crystal  space group  case  functional  remark  result
reaction Al(CH3CH(CH2)CH3)3(g) + RuO4(g) → RuAl(s) + 3/2 CH3CH(CH3)CH3(g) + 3/2 CH3C(CH2)CH3(g) + 2 O2(g)  -  -  CCSD(T) with measured sublimation enthalpies and rev-vdW-DF2's formation energy of the solid  -  reaction enthalpy ΔH at T = 298 K 0.96 eV
the reaction Mo(NH)(CO)4* → Mo(CO)4* + NH* on Mo/N-terminated β-Mo2N(001)  -  -  optB88-vdW//rev-vdW-DF2  the same calculation in rev-vdW-DF2 missed its lab check  activation barrier relative to the adsorbed reactant 0.60 eV
α-aluminum(III) oxide  R-3c  Gd incorporated on the Al sublattice (Gd(Al)), Δμi = 0 for all elements, relative to the elemental phases  r2SCAN with HSE06 band edges  the guest's 4f shell is frozen; not checked against measurements  formation energy ΔEf with the Fermi level at the center of the bandgap 1.83 eV; most stable charge state with the Fermi level at midgap 0.00 e
La-doped wurtzite Al0.75Sc0.25N with La on 16.7% of cation sites  -  (0001) layer biaxially strained by -3%, one Al28Sc12La8N48 quasirandom cell, no configurational averaging  HSE06 on r2SCAN+rVV10 geometries  this method missed its lab check  computed band gap (counting any defect levels) 3.29 eV
polar orthorhombic (Pca21) ZrO2 with Se on 1.56% of the anion sites  -  stress-free, Zr32O63Se cell  PBEsol  not checked against measurements  VRH bulk modulus 200 GPa; Hill shear modulus, GH 98 GPa
hydrogenated amorphous silicon carbonitride (SiCN:H) with 39% H (modelled as Si36N22C28H54)  -  reaction Si-N + HF → Si-F + H-N of one molecule with one Si-N bond, lowest found in a search over such bonds  r2SCAN on r2SCAN+rVV10 geometries  the same calculation in r2SCAN+rVV10 missed its lab check on reaction energies; the glass is a bond-switching model  ΔE_rxn (vs. free molecule + empty glass, negative = favourable) -2.14 eV
NbIr  Pmma  -  PBEsol  not checked against measurements; the lattice has imaginary phonons at 295 K in one or more functionals  ρλ along the a axis at constant λ 10.6 ×10⁻¹⁶ Ω m²; b-axis ρ₀λ figure of merit in the constant-mean-free-path approximation 6.52 ×10⁻¹⁶ Ω m²; c-axis ρ₀λ figure of merit in the constant-mean-free-path approximation 8.11 ×10⁻¹⁶ Ω m²; directionally averaged resistivity–mean free path product, constant-λ approximation 8.10 ×10⁻¹⁶ Ω m²
gas-phase reaction Pt(CH3)2(cod) → Pt(cyclo[CH2CH2CHCHCH2CHCHCH])(CH3) + CH4  -  cod: 1,5-cyclooctadiene  r2SCAN-D4//PBE0-D3(BJ)  the same calculation in ωB97M-V missed its lab check on main-group barriers; a bond opens before this saddle, over an unknown barrier  enthalpy of activation at 298 K for a single step 223.3 kJ/mol
a shorted capacitor of tetragonal (P4mm) BaTiO3 (001) between Ag(001) electrodes  -  17 cation planes thick, ending in BaO, fcc Ag strained to fit the film, abrupt single-domain model  r2SCAN+rVV10  not checked against measurements  fraction of the bulk out-of-plane polarization retained at the center of the film 67 %
the Σ37 (750)[001] symmetric tilt grain boundary in fcc Cu  -  -  r²SCAN  -  minimum Cu-Cu distance 2.27 Å
cubic elemental silicon  Fd-3m  (001)[110] shear loading, all other σij = 0  r²SCAN  -  strain normal to the shear plane at 1.4% shear strain 0.0 %; strain normal to the shear plane at 3.5% shear strain 0.1 %; strain normal to the shear plane at 7% shear strain 0.3 %; strain normal to the shear plane at 10.5% shear strain 0.8 %; strain normal to the shear plane at 14% shear strain 1.3 %; strain normal to the shear plane at 17.5% shear strain 1.7 %
4H-SiC  P63mc  B on Si's site, 4H polytype, charge 0, spin 1/2, on the hexagonal site of Si, about Cs symmetry, nucleus: B with 3 C at 1.65 to 1.66 Å, part of the defect, 2.41 Å from the atom with the most spin  DD-PBE0 on HSE06 geometries  -  ¹¹B Fermi contact term A_iso -1.33 MHz; ¹¹B anisotropic hyperfine constant b (A∥ = a + 2b) 1.92 MHz; e²qQ/h for ¹¹B 3.68 MHz; site spin magnetisation (Voronoi-cell integration) 0.025 electrons